Computed values

According to DFT (PBEsol), orthorhombic B5 N4 Sb1 in Imm2 (in the unit cell of B5N4As) has a density of states within about 0.2 eV of the Fermi level of 0.102 states/eV per atom.